Calculated properties

* amorphous indium gallium oxide with an atomic In:Ga ratio of 1:2, O atom (of those within 4 Å) whose 1s level changes most at an O vacancy (charge +2): LAK ΔSCF on r2SCAN geometries (remark: not checked against measurements; a learned potential made the glass; without the cell's charged background, about 0.2 eV higher per unit of positive charge; some sites include a lasting rearrangement of the glass) core-level O 1s binding-energy shift (relative to its element's mean in the defect-free film, mean over 37 sites) 0.39 eV, core-level O 1s binding-energy shift (relative to its element's mean in the defect-free film, lowest of 37 sites) -0.58 eV, core-level O 1s binding-energy shift (relative to its element's mean in the defect-free film, highest of 37 sites) 1.18 eV, core-level O 1s binding-energy shift (relative to its element's mean in the defect-free film, mean over the 8 sites where it's bonded to 3 Ga) 0.75 eV, core-level O 1s binding-energy shift (relative to its element's mean in the defect-free film, mean over the 5 sites where it's bonded to 2 In and 1 Ga) -0.02 eV, core-level O 1s binding-energy shift (relative to its element's mean in the defect-free film, mean over the 6 sites where it's bonded to 2 In and 2 Ga) 0.45 eV
* interstitial oxygen in amorphous gallium zinc oxide (Ga:Zn = 1:2), at a site where it rests at charge 0 as a peroxide ion, with O bonded to Zn at 1.96 Å, Ga at 1.98 Å, and O bonded to Ga at 1.89 Å, Zn at 2.08 Å: DD-PBE0 (remark: a learned potential made the glass; not checked against measurements, and a related check on crystals missed; a single hole may be bound too weakly; one site in one model) effective correlation energy U -0.51 eV
* amorphous Ga-Zn oxide (Ga:Zn = 1:5), O atom (neighbours Zn at 1.93 Å (which has 4 O), Zn at 1.98 Å (4 O), Zn at 1.99 Å (3 O), Zn at 2.23 Å (4 O); 3.94 Å from the defect) at an O vacancy (charge +2; the missing O was bonded to 4 Zn; nearest metals Zn at 2.0 Å, Zn at 2.2 Å, Zn at 2.6 Å, Zn at 2.9 Å and Zn at 3.3 Å), 1 eV broadening, energy scale calibrated to ZnO's measured peak: LAK with a full core hole on r2SCAN geometries (remark: not checked against measurements; a learned potential made the glass) peak cross-section of the O K-edge absorption (1st of 6 peaks) 1.10 Mb, peak cross-section of the O K-edge absorption (2nd of 6 peaks) 0.65 Mb, peak cross-section of the O K-edge absorption (3rd of 6 peaks) 0.61 Mb, peak cross-section of the O K-edge absorption (4th of 6 peaks) 0.48 Mb, peak cross-section of the O K-edge absorption (5th of 6 peaks) 0.52 Mb, peak cross-section of the O K-edge absorption (6th of 6 peaks) 0.48 Mb
* elementary step NH₂NH* + * → NHNH* + H* on Pt(111): harmonic transition-state theory on RPBE//rev-vdW-DF2 log10 of the forward rate constant in s⁻¹ (200 °C) 4.6, log10 of the forward rate constant in s⁻¹ (300 °C) 6.1, log10 of the forward rate constant in s⁻¹ (400 °C) 7.2, log10 of the backward rate constant in s⁻¹ (300 °C, per site at unit coverages) 7.3
* titanium (P6₃/mmc), free-standing 1.78 nm thick (10-11) film, 16 atomic layers, both faces Ti-terminated and cut 0.37 Å above the next layer, 300 K, current along [11-2-3]: PBEsol on rescaled r2SCAN geometries (remark: not checked against measurements; functionals differ widely on its moments) ballistic conductance per width 9.37 G₀/nm, ballistic conductance per cross-sectional area 0.412 ×10¹⁵ S/m², ratio to the bulk's ballistic conductance per area 0.577, ratio to the bulk's conductivity (at the same constant relaxation time) 0.288, share of the ballistic conductance in the majority spin channel 47 %
* low-density amorphous structure of InGaZnO₄ at 5.24 grams per cubic centimetre, O atom (neighbours Zn at 2.00 Å (which has 4 O), In at 2.04 Å (4 O), In at 2.08 Å (5 O)), defect-free, quenched sample 8, 1 eV broadening, energy scale calibrated to ZnO's measured peak: r2SCAN with a full core hole (remark: not checked against measurements; a learned potential made the glass) peak cross-section of the O K-edge absorption (1st of 3 peaks) 0.86 Mb, peak cross-section of the O K-edge absorption (2nd of 3 peaks) 0.80 Mb, peak cross-section of the O K-edge absorption (3rd of 3 peaks) 0.61 Mb
* α-cristobalite SiO₂(101) surface with a coverage of 4.9 F/nm², etch step (*O)SiF3 + ClF3(g) → *OClF2 + SiF4(g) (ClF3 breaking the last Si-O back bond; once the site has reacted with 2 HF), 1.63 nm² cell: r2SCAN+rVV10 (remark: not checked against measurements; other bonds change too) reaction energy (from the separated reactants to the separated products) -0.15 eV, reaction energy (from the separated reactants to the adsorbed products, before desorption) -0.47 eV
* zinc-blende SiGe (F-43m), interstitial Co, an ordered alloy, charge 0, spin 3/2, about Td symmetry, nucleus: Si with 4 Ge at 2.41 to 2.44 Å and 1 Co at 2.44 Å, 2.44 Å from the atom with the most spin, mean of 4 alike: DD-PBE0 on HSE06 geometries net spin on the atom (in its Voronoi cell) 0.048 electrons